DFT results

According to GGA-PBEsol, orthorhombic VTaO4 (vanadium tantalum oxide) in #65 has a net moment of 0.33 μB/atom.